* Cr2Y2C3 (C2/m), +2% (001) biaxial strain: r2SCAN meta-GGA longest distance from C to its first shell of neighbours 1.967 Å, strain normal to the (001) plane -1.666 %